alpha-Ga$_2$O$_3$ in R$\bar{3}$c, #167 by PBEsol+D3(BJ) (remark: doubtful: it includes the strain energy of another functional's geometry) => energy relative to the C2/m phase -6.65 meV/atom